Calculated properties

compound	space group	case	functional	remark	result
bimolecular gas-phase exchange GeCl4 + AlH3 → GeHCl3 + AlH2Cl	-	-	CCSD(T)//ωB97X-D3(BJ)	not checked against measurements; part of the path wasn't followed, so the barrier may be higher; its basis overbinds saddles with such heavy atoms, so the barrier is probably too low	ΔH‡(298 K) from separated reactants on the singlet surface -5.8 kJ/mol
Ga-for-W substitution in amorphous WN	-	mean value over the sites sampled	DFT (r2SCAN)	a learned potential made the glass	QB(Ga) 1.20 e; Bader volume of Ga 10.3 Å³; magnetic moment on Ga 0.0 μB; d_min(Ga–X), X = any neighbouring atom 1.96 angstrom
InGaZnO4 with an amorphous structure	-	O atom (bonded to 2 In, 1 Ga and 1 Zn; 3.49 Å from the defect) at interstitial H (charge +1; as a hydroxyl; nearest metals Ga at 2.5 Å, Zn at 2.6 Å, Zn at 2.7 Å, In at 2.7 Å and Zn at 3.1 Å)	HSE06 on r2SCAN geometries	such values missed their lab check; a learned potential made the glass	¹⁷O NMR quadrupolar coupling parameter C_Q 4.46 MHz
a-HfO2 with an OH site density of 6.7 sites/nm²	-	H2O adsorbed on a full inhibitor layer of butylamine (bound by BuNH2 + OH* → C4H10N* + H2O; 4.2 per nm²), surface cell area 1.19 nm²	transition-state theory on optB88-vdW//r2SCAN+rVV10	r2SCAN+rVV10 missed its lab check on layers' densities and losses; one patch of a glass that a learned potential made	Arrhenius activation energy of molecular desorption at 250 °C 0.74 eV; log10 of the molecular desorption rate constant in s⁻¹ at 150 °C 8.2; log10 of the molecular desorption rate constant in s⁻¹ at 250 °C 9.8; log10 of the molecular desorption rate constant in s⁻¹ at 350 °C 11.0; log10 of the molecular desorption rate constant in s⁻¹ at 450 °C 11.8
S substituting for Sc at the Σ5 (310)[001] symmetric tilt grain boundary in L1_2-Al3Sc	-	solute coverage of one atom per 1.06 nm²	DFT (r2SCAN)	not checked against measurements	Rice-Wang strengthening energy per solute atom (positive = strengthening, negative = embrittling), solute in its most stable site on either fracture surface -2.04 eV; change in work of separation per unit area (solute at its most stable site on either fracture surface) -0.31 J/m^2; surface segregation energy from a substitutional site in bulk Al3Sc, solute at its most stable site on either fracture surface (negative if bound) -3.78 eV
gaseous PtO2	-	name: platinum dioxide	PBE0-D3(BJ)//ωB97X-D3(BJ)	the double hybrid and the other functionals disagree	adiabatic ionisation energy 11.32 eV
otherwise hydrogen-covered silicon (110) surface	-	reaction I* + H* → HI(g) (recombinative desorption) at two bonded surface atoms (Si-I and Si-H), 1.25 nm² supercell	r2SCAN+rVV10	this method missed its lab check on barriers; other bonds change too	reverse activation barrier measured from the adsorbed final state 0.36 eV; overall activation energy, largest rise from any state to a later one, with desorption included 3.16 eV
interstitial In in amorphous Si2N2O	-	q = +2, average of the lowest-energy sites of the cells	DFT (r2SCAN)	this method missed its lab check; a learned potential made the glass; the guest binds to a flaw of the glass in some cells	d_min(In–X), X = any neighbouring atom 2.15 angstrom
gas-phase dissociative electron attachment e⁻ + AlMe(NCO) → Al(NCO) + CH3⁻	-	-	r2SCAN-D4//ωB97X-D3(BJ)	not checked against measurements	0 K thermochemical threshold energy 1.79 eV
amorphous phase of In-Ga-Zn-O with 4:1:1 cation stoichiometry	-	O atom (bonded to 2 In, 1 Ga and 1 Zn; 3.37 Å from the defect) at interstitial H (charge -1; as a hydroxyl; nearest metals In at 2.4 Å, Zn at 2.6 Å, In at 2.8 Å, In at 2.8 Å and In at 3.1 Å)	DFT (r2SCAN)	not checked against measurements; a learned potential made the glass; metals trap two of the electrons, and in HSE06 such forms are almost never as stable as charge +1; includes a lasting rearrangement of the glass; without the cell's charged background, about 0.2 eV higher per unit of positive charge; with the core hole its sign may differ	initial-state O 1s core-level shift (CLS) from the mean O binding energy in the defect-free film -0.05 eV; initial-state chemical shift of the O 1s XPS binding energy from the same atom's defect-free value -0.03 eV
B-Ta2O5	C2/c	point defect Ir_Ta	r2SCAN with HSE06 band edges	-	zero-phonon transition energy for electron capture by the q = 0 defect 2.42 eV; reorganisation energy λ for electron capture by a centre of charge 0 0.77 eV; average vibrational quantum for electron capture by a centre of charge 0 79 meV; Huang–Rhys factor S (lower bound, electron capture, q = 0) 9.7; configuration-coordinate crossing-point barrier for electron capture by the 0 charge state 0.88 eV; 300 K emission peak width (FWHM) for capture of a CBM electron by the 0 charge state 0.61 eV
the reaction BH2Cl* → BHCl* + H* on Mo(111)	-	-	harmonic transition-state theory on RPBE//rev-vdW-DF2	the barrier may be far too high, as the path may not begin at the reactant's lowest pose; a reactant or product has no intact minimum; further bonds break past the saddle	log10 k_fwd (s⁻¹) at 200 °C 9.5; log10 k_fwd (s⁻¹) at 300 °C 10.2; log10 k_fwd (s⁻¹) at 400 °C 10.7; log10 of the reactive sticking coefficient at 300 °C 0.0